HSE06-D3(BJ)//r²SCAN+rVV10 gives the reaction Te (adatom) + P (top layer) → Te (top layer) + P (adatom) (an adatom's exchange into the top layer) on clean (110) face of GaP (A = 1.25 nm² per surface cell) (remark: not checked against measurements) a reaction energy (negative = exothermic) of 0.85 eV and a reaction energy for forming the product at the most favourable site found of 0.59 eV.
HSE06+D3(BJ)//r²SCAN+rVV10 predicts that Ti_2 on the α-cristobalite SiO2(101) surface, surface F concentration 4.9 nm⁻² (not reacted with the substrate) (remark: the same calculation in r2SCAN+rVV10 missed its lab check; rests on an intact structure that is metastable against reacting with the surface; the flat form isn't level) has an energy of the heaped or upright form less the flat-lying form of 1.65 eV.
RPBE//rev-vdW-DF2 gives loss of one Cl atom from adsorbed SiClOCH(CH3)2 to the surface, forming SiOCH(CH3)2* and Cl*, on Si-terminated TiSi2 (C54) (111) an activation energy from the adsorbed reactant of 0.79 eV.
ωB97X-D3(BJ) gives gaseous Ru(allyl)Br(CO)⁻ (doublet, anion of: (allyl)bromo(carbonyl)ruthenium) a Hirshfeld spin density on Br of 0.01 and a carbonyl ligand Hirshfeld spin population of -0.02.
TASK on r²SCAN geometries predicts that InAs (space group F-43m) doped with 5.6×10²⁰ cm⁻³ Bi occupying 3.12% of the As sublattice (periodic doping, neutral charge state, lattice vectors held at pristine r2SCAN+rVV10 values, SOC off) (remark: not checked against measurements) has a calculated E_C − E_V of the undoped host of 0.654 eV and a calculated occupied–unoccupied gap of the doped cell on the sampled k-grid of 0.597 eV.
r²SCAN + spin-orbit coupling + Boltzmann transport with a constant mean free path predicts that orthorhombic Cu2GeSe3 [Imm2] (r2SCAN structure, axes a < c < b) (remark: the same calculation in r2SCAN missed its lab check; it has a gap, or nearly one, in some functional, so may be no metal; so anisotropic that a polycrystal's value can lie far from the mean) has a 295 K Hall concentration (unsigned, from the mean Hall coefficient) of 0.149 ×10²² cm⁻³ and a μ_H/λ at 295 K (mean free path λ in nm) of 3.32 cm²/Vs.
rev-vdW-DF2 gives the C/Rh(110) penetration TS (θ_C = 1.6 atoms/nm², between the lowest energy minima in the depth ranges 0–2.15 Å and 2.15–4.3 Å) a lower frequency of the two C modes orthogonal to the reaction coordinate in a rigid host of 658 cm^-1 and a larger of the two carbon normal-mode frequencies transverse to the reaction path with the host immobilized of 844 cm^-1.
r²SCAN gives an O self-interstitial in α-aluminum(III) oxide (defect charge of -2) a mean Bader charge per atom for 2 O atoms lying 1.1 Å from the defect center of -1.66 e, a mean Bader charge per atom for 2 Al atoms lying 1.6 Å from the defect center of 2.51 e, a mean Bader charge per atom for 2 Al atoms lying 2.2 Å from the defect center of 2.50 e, a mean Bader charge per atom for 2 O atoms lying 2.6 Å from the defect center of -1.68 e, a mean Bader charge per atom for 2 O atoms lying 2.7 Å from the defect center of -1.67 e and a mean Bader charge per atom for 2 O atoms lying 2.9 Å from the defect center of -1.66 e.
ωB97M-V/SMD//B3LYP-D4 predicts that the aqueous oxidation of the Ge-Si bond of GeH2(SiH3)-SiH3 (a cluster model of SiGe) by peracetic acid (3 further explicit waters, etchant at 1 mol/L, one-step oxidation) (remark: this method missed its lab check) has a Gibbs free energy of association of the separated reactants into the reactant complex at 25 °C of 23.0 kJ mol⁻¹, a Gibbs energy of the transition state relative to the separated reactants (Ge-O forms, Si-O forms, Ge-Si breaks, O-O breaks and 2 H transfers, 25 °C) of 112.9 kJ/mol and a ΔG of the product complex vs. separated reactants (25 °C) of -400.9 kJ mol⁻¹.
ωB97M-V//ωB97X-D3(BJ) predicts that gaseous IrF5 (name: iridium pentafluoride) has an Ir 5d character of the orbital vacated on vertical ionization of 54 %, a F 2p character of the orbital vacated on vertical ionization of 45 % and a r.m.s. radius of the orbital that loses an electron on vertical ionisation of 1.5 Å.
rev-vdW-DF2 predicts that NH3 adspecies on the Al termination of RuAl(100) has a minimum bond length from adsorbed-species nitrogen to surface aluminum of 2.09 Å and a longest N-H bond length in the adsorbate of 1.03 Å.
PBEsol (partly with r²SCAN force constants) + T-matrix and Boltzmann transport gives a Mg-for-Sn substitution in rutile tin(IV) oxide [P42/mnm, #136] (q = -2, w/o free-carrier scattering, directional avg.) (remark: the same calculation in r2SCAN missed its lab check on dopants that give free carriers; the defect's scattering is probably a little low) a lattice thermal conductivity κ_L (300 K, 1e17 defects/cm³) of 38.4 W/m·K, a κ_lat(300 K) at a defect concentration of 1×10¹⁸ cm⁻³ of 38.3 W/m·K, a phonon thermal conductivity at 300 K and a defect density of 1 × 10¹⁹ cm⁻³ of 37.3 W/m·K, a κ_L at 300 K with 1 × 10²⁰ defects/cm³ of 30.8 W/m·K and a lattice part of the thermal conductivity at 300 K with 1 × 10²¹ defects per cm³ of 16.1 W/m·K.